Simulation summary

InGaZnO4 (amorphous, quench rate = 270 K/ps), O atom (bonded to 1 In, 1 Ga and 1 Zn; 2.61 Å from the defect) at interstitial H (charge -1; as H on metal; nearest metals Ga at 1.7 Å, Zn at 1.8 Å, Zn at 2.6 Å, In at 3.0 Å and Ga at 3.1 Å) by DFT (r2SCAN) (remark: such values missed their lab check; a learned potential made the glass; usually not the lowest form at this charge) -> quadrupole coupling C_Q of ¹⁷O 5.24 MHz, field-gradient asymmetry η 0.11
(2×1)-reconstructed Ge(100) surface with each dimer capped by one OH and one H and all OH on the same side of the row, band of the antisymmetric Hf-N stretch of N bonded to two C and Hf (mixed with the rock of CH3 bonded to N; skeletal bend at N bonded to two C and Hf; one mode per cell) at the reacting site after the step O-H* + Hf(NEtMe)4 → O-Hf(NEtMe)3* + HNEtMe, lateral cell size 1.3 nm² by r2SCAN+rVV10 (remark: not checked against measurements; this method's intensities are noisy on Si and Ge, and weak ones by twofold or more; the product may have lower forms) -> infrared intensity (per cell, field normal to the surface) 0.2 km/mol
polar o-phase (Pca21) Hf0.5Zr0.5O2 (011) film with 8 layers of metal ions and vacuum on both sides, polar axis ∥ c, alternating Hf/Zr planes, relaxed in-plane cell, as-cut areas, clean, +/− faces from as-cut P by r2SCAN on r2SCAN+rVV10 geometries (remark: not checked against measurements) -> energy of the crystal that it was cut from relative to the bulk monoclinic (P21/c) phase 54.6 meV per cation
the reaction CH3CHNCH3* → CH3CNCH3* + H* on Si-terminated IrSi(011) (axes b < a < c) by rev-vdW-DF2 (remark: this method missed its lab check) -> activation barrier from the adsorbed reactant 0.37 eV, energy of the transition state relative to the gas-phase reactant -1.33 eV
unmodified cobalt (0001), ordered monolayer of the alkyne C14H26 (R-C≡CH → RCC* + ½ H2, R = dodecyl), coverage 3.81 molecules nm⁻², 1 per surface cell by r2SCAN+rVV10 on rev-vdW-DF2 geometries (remark: this kind of calculation missed its lab check; such changes were mostly too negative) -> change in work function on coating -1.24 eV
Si2Cl6(ads) → SiCl2SiCl3(ads) + Cl(ads) on Si-terminated Mo3Si(110) by RPBE//rev-vdW-DF2 (remark: DFT didn't follow the whole path; the reactant is unbound in this method, so this means little) -> activation barrier from the adsorbed reactant 0.13 eV
wurtzite Zn0.67Mg0.33O with Sr on 8.33% of the cation sites, stress-free, one quasi-random Zn28Mg16Sr4O48 cell, lowest unconstrained path found for polarization reversal in 48 formula units by r2SCAN+rVV10 -> volume per cation site (at the transition state) 25.03 Å³, c/a ratio (at the transition state) 1.577, calculated band gap (at the transition state) 2.1 eV
heavily Sb-doped 4H-SiC (P6_3mc) with 2.08% substitution on the Si sublattice (1.0×10²¹ cm⁻³), charge-neutral periodic doping, hexagonal site bonded to 4 carbon atoms, cell fixed to the undoped r2SCAN lattice, dopant site symmetry 3m, no spin-orbit interaction by DFT (r2SCAN) (remark: the same calculation in HSE06 missed its lab check; another form is close in energy, and other methods may prefer it) -> optical effective mass along c (undoped host with as many electrons in rigid bands) 0.613 m_e, optical effective mass perpendicular to c (undoped host with as many electrons in rigid bands) 0.374 m_e
3-layer stack of InSe in AbbA BccB AbbA stacking, registry given bottom first, anions in caps, applied E_z = D/ε0 with z pointing up, frozen ions, vacuum potential offset is upper side minus lower side, applied ramp subtracted by rev-vdW-DF2 (remark: not checked against measurements) -> electrostatic potential step at 2 V/nm 4482.7 mV
amorphous indium gallium zinc oxide with an atomic ratio of In:Ga:Zn = 1:1:2, O atom (neighbours Zn at 2.00 Å (which has 4 O), In at 2.17 Å (5 O), In at 2.27 Å (5 O), In at 2.28 Å (5 O); 2.82 Å from the defect) at an O vacancy (charge +2; the missing O was bonded to 1 In, 1 Ga and 2 Zn; nearest metals Zn at 1.8 Å, In at 2.3 Å, Zn at 2.5 Å, Zn at 3.0 Å and Ga at 3.1 Å) by DFT (r2SCAN) (remark: not checked against measurements; a learned potential made the glass; includes a lasting rearrangement of the glass; without the cell's charged background, about 0.2 eV higher per unit of positive charge; with the core hole its sign may differ) -> initial-state O 1s binding-energy shift (relative to its element's mean in the defect-free film) -0.04 eV, initial-state O 1s binding-energy shift (relative to the same atom without the defect) 0.61 eV
Ti adatom (single atom) on defect-free freestanding graphene by rev-vdW-DF2 on r2SCAN+rVV10 geometries (remark: the same calculation in r2SCAN+rVV10 missed its lab check) -> binding energy (at its deepest site, against the free atom, positive if bound) 1.76 eV, energy relative to the free atom (at the transition state for passing through) 4.52 eV
wurtzite AlN (P63mc), P on N's site, charge +1, 1 unpaired electron, no free-carrier scattering, 1e20 defects/cm³, averaged over directions by r2SCAN + T-matrix and Boltzmann transport (remark: this method missed its lab check on dopants that give free carriers; the defect's scattering is probably a little low; leaves out scattering by the defect's spin or reorientation) -> lattice thermal conductivity at 300 K (free paths limited by boundaries to 20 nm) 25.3 W/(m K), lattice thermal conductivity at 300 K (free paths limited by boundaries to 100 nm) 47.0 W/(m K), lattice thermal conductivity at 300 K (free paths limited by boundaries to 1000 nm) 70.7 W/(m K)
compacted SiO2 glass, one N2 molecule, saddle point at a single cell's diffusion bottleneck, in an Si8O8 ring, centered 1.95 Å from the closest atom of the guest-free glass, closest contact d(N–O) = 2.39 Å by r2SCAN+rVV10 (remark: the glass is a bond-switching model) -> harmonic wavenumber of the guest with the glass held still (highest mode) 2480 cm-1, harmonic wavenumber of the guest with the glass held still (2nd highest mode) 330 cm-1, harmonic wavenumber of the guest with the glass held still (3rd highest mode) 270 cm-1, harmonic wavenumber of the guest with the glass held still (4th highest mode) 200 cm-1, harmonic wavenumber of the guest with the glass held still (5th highest mode) 140 cm-1
gas-phase reaction WCl5 + Si(OCH3)(OSiH3)3 → W(OSi(OSiH3)3)Cl4 + CH3Cl, second reactant: a molecular model of a methoxy group; surface modeled: silica by transition-state theory with Eckart tunneling on ωB97M-V//ωB97X-D3(BJ) (remark: not checked against measurements; strong spin-orbit coupling is left out) -> log10 of the reaction probability per collision (100 °C, high-pressure limit) -21.7, log10 of the reaction probability per collision (200 °C, high-pressure limit) -18.5, log10 of the reaction probability per collision (300 °C, high-pressure limit) -16.4, log10 of the reaction probability per collision (400 °C, high-pressure limit) -14.8
gaseous Ag(dmae)⁻, doublet, rearranged, anion of: (2-dimethylaminoethoxo)silver by ωB97X-D3(BJ) -> zero-point energy 3.868 eV
polar Pca2₁ phase of ZrO2 with 3.12 cat.% Ca and compensating vacancies on 1.56% of O sites, (111) thin film under +1% biaxial strain, one quasirandom Zr31CaO63 supercell by r2SCAN+rVV10 -> effective coordination number of Ca 6.0, mean bond length of Ca 2.310 Å, effective coordination number of Zr 6.6, mean bond length of Zr 2.148 Å, effective coordination number of O 3.4, mean bond length of O 2.150 Å
bare GaAs(110), O atom (bonded to C, and to Ga of the surface; accepting an H bond from O) of intact adsorbed acetylacetone (enol), coverage 0.74 per nm² by r2SCAN ΔSCF on r2SCAN+rVV10 geometries (remark: not checked against measurements; less sure, as electrons probably drifted into a level that the hole pulls down) -> core-level O 1s binding-energy shift (relative to O bonded to C in gaseous Hacac) 0.29 eV, final-state (screening) part of the O 1s shift (relative to O bonded to C in gaseous Hacac) -1.92 eV
the gas-phase reaction SiF3(OtBu) → SiF3(OH) + Me2C=CH2 by transition-state theory on PBE0-D3(BJ) (remark: not checked against measurements) -> log10 of the high-pressure rate constant in s⁻¹ (200 °C) -7.6, log10 of the high-pressure rate constant in s⁻¹ (300 °C) -3.8, log10 of the high-pressure rate constant in s⁻¹ (400 °C) -1.1
w-Ga0.75Sc0.25N:Gd with Gd at 4.17% of cation sites, stress-free, Ga34Sc12Gd2N48 SQS supercell, one configuration by r2SCAN+rVV10 -> effective coordination number of Ga 4.0, mean bond length of Ga 1.958 Å, effective coordination number of Sc 4.0, mean bond length of Sc 2.081 Å, effective coordination number of Gd 4.0, mean bond length of Gd 2.234 Å
reaction Ru(cymene)(tmm)(g) + 14 NH3(g) → Ru(s) + 14 HCN(g) + 24 H2(g), cymene: p-cymene, tmm: trimethylenemethane by RPBE//rev-vdW-DF2 (remark: this method missed its lab check, putting depositions too far uphill) -> electronic reaction energy 28.42 eV, reaction free energy with each gas at 1 bar (200 °C) 8.16 eV, reaction free energy with each gas at 1 bar (300 °C) 5.09 eV, reaction free energy with each gas at 1 bar (400 °C) 1.96 eV
one zinc atom on an unsupported 1H-phase WSe2 monolayer with one selenium vacancy on the upper side by rev-vdW-DF2 on r2SCAN+rVV10 geometries (remark: the same calculation in r2SCAN+rVV10 missed its lab check) -> binding energy (at its deepest site, against the free atom, positive if bound) 0.30 eV, energy relative to the free atom (at the transition state for passing through) 3.79 eV, energy relative to an adatom on the pristine sheet (at its deepest site) -0.16 eV, energy relative to an adatom on the pristine sheet (at the transition state for passing through) 3.93 eV
Nb_S defect in a free-standing 2H-WS2 monolayer by r2SCAN+rVV10 (remark: not checked against measurements) -> formation energy when neutral (from bcc Nb and α-S) 4.60 eV
β-Si3N4 (P63/m, #176), Sc_Si center, total spin moment of 1 μB in the 0 charge state and 0 μB in the -1 charge state by HISS + one-dimensional multiphonon theory with HSE06 coupling (remark: from an extrapolated curve; near or past the s-wave limit, so it only shows fast capture; such values missed their lab check badly, and real capture can be far faster) -> direct multiphonon capture cross-section at 300 K (hole capture at charge -1) 1.8e-13 cm²
alpha-Al2O3, P_O center, total spin moment of 1 μB in the +4 charge state and 0 μB in the +3 charge state by hybrid DFT (HSE06) (remark: it has rearranged away from the named sites; an unsure charge correction; such values missed their lab check) -> emission width at 0 K (electron capture at charge +4) 0.71 eV, emission width at 0 K (hole capture at charge +3) 0.71 eV
reaction COH* → OH* + C* on N-terminated ε-TaN(10-11) by rev-vdW-DF2 (remark: not checked against measurements) -> reaction energy (each species adsorbed separately) -1.31 eV
gas-phase dissociative ionization e⁻ + Nb(OMe)2 → Nb(OMe) + OCH3⁺ (rearranged) + 2 e⁻ by PBE0-D3(BJ)//ωB97X-D3(BJ) (remark: not checked against measurements) -> thermochemical threshold energy at 0 K 12.35 eV
the gas-phase dissociative electron attachment e⁻ + HfEt(NMe2) → HfEt⁻ + NMe2 by ωB97M-V//ωB97X-D3(BJ) (remark: not checked against measurements; the spin-orbit correction may lower a closed shell slightly too much) -> thermochemical threshold energy at 0 K 3.97 eV
adsorbed CH3NC(CH3)NC on Ir(111) by r2SCAN+rVV10//rev-vdW-DF2 (remark: the same calculation in rev-vdW-DF2 missed its lab check) -> formation energy (against CH4(g), NH3(g) and H2(g)) 4.29 eV
hydrogen-terminated Si(001)-2×1 surface, reaction Si2H6(g) + H* → Si2H5* + H2(g) (exchange with a surface group; the molecule's Si atom gives one of its own H atoms to the leaving group, and takes the surface's) at a surface Si atom, 2.36 nm² slab cell by RPBE//r2SCAN+rVV10 (remark: not checked against measurements) -> adsorption energy before reaction (negative if bound) 0.39 eV, reaction energy (from the separated reactants to the separated products) 0.18 eV, reaction energy (from the separated reactants to the adsorbed products, before desorption) 0.25 eV, desorption energy of the gaseous product -0.08 eV
one Co atom on free-standing monolayer 1T-PtSe2 with one Pt vacancy, at the transition state for passing through by r2SCAN+rVV10 (remark: the spin state depends on the k-mesh) -> Hirshfeld moment of Co 2.17 μB, net spin moment 3 μB
the reaction H2* → 2 H* on Rh(111) precovered with 11.9 O per nm², 1.01 nm² cell by r2SCAN+rVV10//rev-vdW-DF2 (remark: not checked against measurements; the slab's lower magnetic state isn't used) -> reaction energy (each species adsorbed separately) -0.19 eV
gaseous MnCl(CO)2, name: dicarbonylchloromanganese by ωB97M-V//ωB97X-D3(BJ) (remark: not checked against measurements) -> vertical ionization energy 7.49 eV, adiabatic ionization energy 6.92 eV